DFT results

| crystal | space group | case | functional | remark | result | measured |
|---|---|---|---|---|---|---|
| monoclinic GaLiS2 | P2_1, monoclinic | +1.2% uniaxial strain along [100] | PBEsol | - | unit cell dimension a 6.620 Å; cell length b 6.181 Å; unit-cell parameter c 7.973 Å; crystal density 2.866 g/cm³; ⟨dNN⟩ 2.284 Å; shortest bond length from Ga to its first coordination sphere 2.204 Å | unstrained GaLiS2 (Pna21): density 2.94 g/cm³ (calculated X-ray density) |
| InBr | - | sheet | PBEsol | - | EA 2.76 eV | - |
| rhombohedral MgPbS2 | R3m, rhombohedral | at 2 GPa | LDA | - | volume 25.8 Å³/atom | - |
| Sc3In3AlN7 | Cm | - | r2SCAN | - | shortest bond length from Al to its first coordination sphere 2.123 Å; first-shell Al bond distance (max.) 2.193 Å | - |
| tetragonal Sn3MgO4 | P4mm, tetragonal | - | optB88-vdW | - | volume 18.3 Å³/atom | - |
| orthorhombic Ti2ZrHfN4 | Pmmm, orthorhombic | +1.6% biaxial strain in the (010) plane | r2SCAN | doubtful | strain-induced change in total energy 9.948 meV atom⁻¹ | - |
| 8H-ZnS | P6_3mc, hexagonal | +4.5% uniaxial strain along [0001], other dimensions held | HSE06@PBE | - | calculated Eg^dir 2.824 eV | unstrained ZnS (8H, P63mc): band gap 3.83 eV |
| rhombohedral SnSSe | R3m, rhombohedral | - | LDA | - | DOS near EF (about ±0.2 eV) 0.333 states/eV per atom; ⟨vF⟩ 5.863 10⁵ m/s | - |